First-principles data

orthorhombic Cs₂MgZnAg₂S₄ in C222; r2SCAN meta-GGA; median energy of the optical transitions 6.384 eV
monoclinic Pd₆PbSb in Cm; r2SCAN meta-GGA; density 12.09 g/cm³; mean distance to the nearest neighbour 2.823 Å; lattice constant a 11.47 Å; lattice constant b 8.093 Å; lattice constant c 9.061 Å; β of the conventional cell 108.5 °
triclinic Au₂HgSiSeTe₃ in P1; vdW-DF-cx (remark: doubtful: the gap is so narrow that the bands may be inverted); electron effective mass 0.39 m_e
thortveitite-type Mg₂As₂O₇; PBEsol0; theoretical smallest direct gap 6.049 eV; median energy of the optical transitions 13.33 eV